{"formula": "RbKSeBr3Cl3", "sg": "R3m", "xc": "r2SCAN+rVV10", "remark": "doubtful: it includes the strain energy of another functional's geometry", "mixing energy relative to K2SeBr3Cl3 and Rb2SeBr3Cl3 in the R-3m structure [meV/atom]": 0.751}